{"compound": "SrTiO3(100) (Pm-3m) covered by MoS2(0001) (R3m)", "method": "r2SCAN+rVV10 with HSE06 band edges", "valence-band edge of MoS2 above that of SrTiO3 [eV]": 1.16, "conduction-band edge of MoS2 above that of SrTiO3 [eV]": -0.77}